* In-Zn-O in the amorphous phase (In:Zn at. ratio 5:1), In atom (bonded to 6 O; 3.15 Å from the defect) at interstitial H (charge -1; as H on metal; nearest metals In at 1.8 Å, Zn at 1.9 Å, In at 2.8 Å, Zn at 2.9 Å and In at 2.9 Å): r2SCAN (remark: such values missed their lab check, which had only other elements; a learned potential made the glass; usually not the lowest form at this charge) QCC C_Q for In-115 -350 MHz, EFG asymmetry parameter η 0.80
* amorphous In-Ga-Zn-O (In:Ga:Zn = 10:1:1), In atom (bonded to 5 O at 2.08 to 2.24 Å), quenched, defect-free, sample ID 5: r²SCAN with semicore states (remark: such values missed their lab check, which had only other elements; a learned potential made the glass) QCC C_Q for In-115 242 MHz
* In-Ga-O in the amorphous phase (In:Ga at. ratio 1:2), In atom (bonded to 6 O; 3.59 Å from the defect) at an O vacancy holding one H (charge +1; as H on metal; the missing O was bonded to 2 In and 1 Ga; nearest metals Ga at 1.9 Å, In at 2.7 Å, Ga at 3.0 Å, Ga at 3.2 Å and In at 3.2 Å): LAK on r²SCAN geometries (remark: such values missed their lab check, which had only other elements; a learned potential made the glass) QCC C_Q for In-115 -185 MHz
* In-Zn-O in the amorphous phase (In:Zn at. ratio 1:3), In atom (bonded to 6 O at 2.13 to 2.26 Å), quenched, defect-free, sample ID 5: LAK on r²SCAN geometries (remark: such values missed their lab check, which had only other elements; a learned potential made the glass) QCC C_Q for In-115 -152 MHz
* In-Ga-O in the amorphous phase (In:Ga at. ratio 2:1), In atom (bonded to 5 O; to 6 O without the defect; 2.09 Å from the defect) at an O vacancy (charge 0; the missing O was bonded to 2 In and 2 Ga; nearest metals In at 1.8 Å, Ga at 1.8 Å, In at 2.1 Å, Ga at 2.3 Å and Ga at 3.7 Å): LAK on r²SCAN geometries (remark: such values missed their lab check, which had only other elements; a learned potential made the glass; the sign means little, as η is near 1) QCC C_Q for In-115 250 MHz
* In-Zn-O in the amorphous phase (In:Zn at. ratio 1:2), In atom (bonded to 5 O; to 6 O without the defect; 2.56 Å from the defect) at an O vacancy (charge 0; the missing O was bonded to 2 In and 2 Zn; nearest metals Zn at 1.5 Å, Zn at 1.6 Å, In at 2.3 Å, In at 2.6 Å and Zn at 2.9 Å): r2SCAN (remark: such values missed their lab check, which had only other elements; a learned potential made the glass; the sign means little, as η is near 1) QCC C_Q for In-115 159 MHz, EFG asymmetry parameter η 0.91
* amorphous In-Ga-Zn oxide (In:Ga:Zn = 3:2:1), In atom (bonded to 6 O; 2.95 Å from the defect) at interstitial H (charge +1; as a hydroxyl; nearest metals Ga at 2.4 Å, In at 2.5 Å, In at 2.8 Å, In at 2.9 Å and In at 3.0 Å): HSE06 on r²SCAN geometries (remark: such values missed their lab check, which had only other elements; a learned potential made the glass) QCC C_Q for In-115 -325 MHz
* low-density amorphous structure of InGaZnO4 at 5.24 grams per cubic centimetre, In atom (bonded to 4 O; to 5 O without the defect; 2.10 Å from the defect) at an O vacancy with one H 2.3 Å away (charge +1; as H on metal; the missing O was bonded to 1 In, 1 Ga and 1 Zn; the metals nearest to the vacant site are In at 2.1 Å, Zn at 2.4 Å, Ga at 3.3 Å, In at 3.5 Å and Zn at 3.7 Å): HSE06 on r²SCAN geometries (remark: such values missed their lab check, which had only other elements; a learned potential made the glass; includes a lasting rearrangement of the glass) QCC C_Q for In-115 -274 MHz
* amorphous In-Ga-Zn oxide (In:Ga:Zn = 2:1:3), In atom (with a share of the trapped electrons; neighbours O at 2.08, 2.30, 2.30, 2.37 and 2.51 Å; nearest metal In at 2.72 Å; 4.16 Å from the defect) at interstitial H (charge -1; as a hydroxyl; nearest metals Ga at 2.3 Å, Zn at 2.6 Å, Ga at 2.6 Å, In at 2.8 Å and In at 2.8 Å): r2SCAN (remark: such values missed their lab check, which had only other elements; a learned potential made the glass; metals trap two of the electrons, and in HSE06 such forms are almost never as stable as charge +1; includes a lasting rearrangement of the glass) QCC C_Q for In-115 -441 MHz, EFG asymmetry parameter η 0.33
* amorphous In-Ga-Zn-O (In:Ga:Zn = 2:3:1), In atom (bonded to 6 O; 2.86 Å from the defect) at interstitial H (charge -1; as a hydroxyl; nearest metals In at 2.6 Å, Ga at 2.8 Å, In at 2.9 Å, Ga at 3.0 Å and In at 3.1 Å): HSE06 on r²SCAN geometries (remark: such values missed their lab check, which had only other elements; a learned potential made the glass; metals trap two of the electrons, and in HSE06 such forms are almost never as stable as charge +1; includes a lasting rearrangement of the glass) QCC C_Q for In-115 243 MHz
* amorphous In-Ga-Zn oxide (In:Ga:Zn = 4:1:1), In atom (bonded to 6 O; 2.64 Å from the defect) at interstitial H (charge +1; as a hydroxyl; nearest metals Zn at 2.5 Å, In at 2.6 Å, In at 2.6 Å, In at 3.3 Å and Zn at 3.4 Å): HSE06 on r²SCAN geometries (remark: such values missed their lab check, which had only other elements; a learned potential made the glass) QCC C_Q for In-115 -249 MHz
* amorphous In-Ga-Zn oxide (In:Ga:Zn = 1:4:1), In atom (bonded to 6 O; 3.94 Å from the defect) at an O vacancy holding one H (charge +1; as H on metal; the missing O was bonded to 2 Ga; nearest metals Ga at 1.8 Å, Ga at 2.4 Å, Zn at 2.7 Å, Ga at 2.9 Å and Zn at 3.0 Å): HSE06 on r²SCAN geometries (remark: such values missed their lab check, which had only other elements; a learned potential made the glass) QCC C_Q for In-115 269 MHz